Calculated properties

Formula  Symmetry  Case  Method  Remark  Result
amorphous Ga-Zn mixed oxide with a molar Ga-to-Zn ratio of 1:2  -  O atom (neighbours Ga at 1.87 Å (which has 4 O), Zn at 1.98 Å (4 O), Zn at 2.03 Å (4 O), Zn at 2.15 Å (4 O); 2.49 Å from the defect) at interstitial H (charge 0; as H on metal; nearest metals Zn at 1.7 Å, Zn at 1.9 Å, Zn at 2.9 Å, Zn at 3.0 Å and Ga at 3.1 Å)  HSE06 on r²SCAN geometries  a learned potential made the glass; this form is never the stable one in HSE06  Fermi contact coupling A_iso of ¹⁷O -38.5 MHz; principal value of A(¹⁷O) with the smallest magnitude -20.0 MHz; intermediate-magnitude principal value of the ¹⁷O hyperfine tensor -20.5 MHz; oxygen-17 principal hyperfine parameter A of largest magnitude -75.0 MHz
hydroxylated monoclinic ZrO2(-111) surface (4.5 bridging OH/nm²)  -  F atom (bonded to Zr of the surface; F-surface Zr 1.99 Å; one of 2 alike) of reacted NF3 (split into NO (with O from the slab, with no bond to the surface) and 3 × F (on Zr)), adsorbate coverage of 0.75 per nm²  r²SCAN ΔSCF on r²SCAN+rVV10 geometries  not checked against measurements; other products may be lower  F 1s binding energy shift relative to F bonded to N in gas-phase NF3 -6.27 eV; initial-state term of ΔEB(F 1s) relative to F attached to N in NF3 gas -4.26 eV; final-state contribution to the F 1s core-level shift relative to F bonded to N in gas-phase NF3 -2.01 eV
O at the Σ13 (431)[-111] symmetric tilt grain boundary in fcc Cu  -  one solute atom per 0.98 nm²  DFT-r2SCAN  this method missed its lab check  segregation energy at the most stable site, relative to an interstitial site in bulk Cu (negative = favorable segregation) -1.21 eV
Si-N bond breaking by H2O (aqueous, Si3N4 cluster model Si(OH)3-NH2)  -  associative reaction in pure water with 3 more waters included explicitly, alternative to the lowest route found  DLPNO-CCSD(T)/CBS//B3LYP-D4 plus ωB97M-V/SMD solvation  this method missed its lab check; ωB97M-V's Si-N barriers are far below those from measured etch rates  ΔG‡ at 25 °C (maximum rise in G from the reactants or any prior minimum) 66.2 kJ mol⁻¹
Ti2N (dititanium nitride)  No. 136  Mo hopping between interstitial positions  DFT-r2SCAN  -  μ(Mo) at the transition state 0.0 μB; relaxation volume at the saddle point 15.0 Å3; d_min(Mo-Ti) at the TS 2.19 Å; d_min(Mo-N) at the TS 2.24 Å
amorphous In-Ga-Zn oxide (In:Ga:Zn = 2:1:3)  -  Ga atom (with a share of the trapped electrons; neighbours O at 1.86, 1.90 and 1.98 Å; nearest metal In at 2.62 Å; 3.84 Å from the defect) at interstitial H (charge -1; as a hydroxyl; nearest metals Zn at 2.4 Å, Zn at 2.5 Å, In at 2.6 Å, In at 2.6 Å and In at 2.7 Å)  LAK ΔSCF on r²SCAN geometries  not checked against measurements; a learned potential made the glass; metals trap two of the electrons, and in HSE06 such forms are almost never as stable as charge +1; includes a lasting rearrangement of the glass; without the cell's charged background, about 0.2 eV higher per unit of positive charge  core-electron binding energy shift ΔCEBE of Ga 2p from the Ga mean in the defect-free film -0.30 eV
HfCl4 adsorbed on α-cristobalite SiO2(101) with 2.4 OSiMe3 and 2.4 OH per nm²  -  coverage 0.61 per nm², intact  HSE06-D3//r²SCAN+rVV10  not checked against measurements; distant slab atoms move, so it may depend on the cell's size; one of several forms of this termination  binding energy to the surface (negative if bound) -1.10 eV
wurtzite AlN with 16.7% Zn and 16.7% Zr on the cation sublattice  -  (0001)-oriented film at +3% biaxial strain, single Al32Zn8Zr8N48 special quasirandom structure  HSE06 on r²SCAN+rVV10 geometries  this method missed its lab check  calculated E_gap (counting any defect levels) 2.86 eV
hydroxylated m-HfO2(-111) slab with 2.3 singly coordinated and 2.3 bridge-bonded OH groups per nm² of surface  -  Cl atom (bonded to Si; accepting an H bond from O) of intact adsorbed Si(nPr)Cl3, adsorbate coverage of 0.76 per nm²  PBEsol ΔSCF on r²SCAN+rVV10 geometries  its lab check passed, but had no case like this; at best metastable, as a reacted form is lower  Cl 2p3/2 core-electron binding energy (CEBE) from the adsorbate-free substrate's vacuum level on a scale anchored to one measured line 204.05 eV
aqueous [Ga(H3SiO4)(OH)(H2O)4]⁺  -  octahedral, singlet, ligand bound by 1 O, protonated at O ×3; ligand, in any protonation state: silicate  B3LYP-D4/C-PCM with no outer waters  -  length of the O–H bond to the most positive H atom 0.972 Å; zero-point energy correction 421.9 kJ mol⁻¹; coordination number of Ga 6
AlN(10-10) with 1 ML NH2 atop surface Al and 1 ML H atop surface N (one per site)  -  band of the bend of NH bonded to Al and Si (the higher in wavenumber of 2 such; one mode per cell) at the reacting site after the step N-H* + SiMe3(NMe2) → N-SiMe3* + HNMe2, cell covering 0.9 square nanometres  rev-vdW-DF2  the product may have lower forms  wave number (harmonic) 1164 cm^-1
Sc single atom on pristine 1H-phase MoSe2 monolayer, free-standing  -  relaxed adsorption geometry  r²SCAN+rVV10  -  Bader partial charge of scandium 1.07 e; Hirshfeld atomic spin moment, Sc 1.43 μB; net spin moment 3 μB; shortest Sc–Se interatomic distance 2.63 Å; shortest Sc–Mo interatomic distance 3.43 Å
amorphous SiCN:H with a hydrogen content of 39 at.% (simulation cell Si36N22C28H54)  -  reaction Si-N + HF → Si-F + H-N of one molecule with one Si-N bond, at one 1.79 Å bond picked for a low product, with the attacked Si bonded to 4 N, and the leaving N to 3 Si at angles of 112° and 127° to the bond, before the molecule comes  r²SCAN+rVV10  the glass is a bond-switching model  net Bader charge of the silicon atom under attack 3.08 e; Bader charge on the leaving N atom -2.32 e
InGaZnO4 (IGZO)  No. 10  complex formed by W on the In site and a Ga vacancy, Ga and Zn ordered in rows, charge +2, spin 1, on the In site with 6 O at a mean 2.19 Å, about C1 symmetry, nucleus: O with 2 Ga at 1.89 to 2.17 Å and 2 Zn at 1.98 to 1.99 Å, 4.27 Å from the atom with the most spin  DFT-HSE06  -  principal component of A(¹⁷O) with the smallest absolute value -4.14 MHz; intermediate-magnitude principal value of the ¹⁷O hyperfine tensor -4.18 MHz; oxygen-17 hyperfine interaction tensor eigenvalue farthest from zero -22.9 MHz; core-polarisation term of the isotropic ¹⁷O HFCC 5.15 MHz
WCl5 adsorbed on bare Mo(110)  -  coverage 0.89 per nm², intact  vdW-DF2  the same calculation in r2SCAN+rVV10 missed its lab check; at best metastable, as a reacted form is lower in r2SCAN+rVV10  binding energy to the surface (negative if bound) -4.17 eV
interstitial hydrogen in amorphous indium gallium zinc oxide (In:Ga:Zn = 1:1:4)  -  156-atom supercell, sample 5  DFT-r2SCAN  a learned potential made the glass; the activation energy is too high, to judge by measurements  percolation threshold energy for long-range hopping above the most stable site, charge state +1 1.36 eV